Simulation summary

Compound; Space group; Case; Method; Smallest-magnitude principal value of the ¹⁴N hyperfine tensor [MHz]; ¹⁴N principal hyperfine coupling constant (middle by magnitude) [MHz]; Largest-magnitude principal value of the ¹⁴N hyperfine tensor [MHz]; Core-polarization contribution to the ¹⁴N isotropic hyperfine coupling constant [MHz]
wurtzite AlN; No. 186; W_Al, charge +2, spin 1/2, about Cs symmetry, nucleus: N with 1 W at 1.94 Å and 3 Al at 1.94 to 1.95 Å, 1.94 Å from the atom with the most spin; HSE; -5.02; -5.09; 5.63; -2.15